evGW@r2SCAN gives Rb2SBr4 in I4/mmm a calculated band gap of 5.12 eV. rev-vdW-DF2 gives Ge7SiC8 in R3m, rhombohedral a calculated band gap of 0.00 eV.